Simulation summary

Formula  Case  Theory  Remark  ⁷¹Ga QCC (C_Q) [MHz]
amorphous Ga-Zn oxide (Ga:Zn = 5:1)  Ga atom (bonded to 4 O; 2.48 Å from the defect) at interstitial H (charge +1; as a hydroxyl; nearest metals Ga at 2.4 Å, Ga at 2.5 Å, Ga at 2.7 Å, Ga at 3.1 Å and Ga at 3.4 Å)  LAK on r2SCAN geometries  such values missed their lab check; a learned potential made the glass; includes a lasting rearrangement of the glass  12.6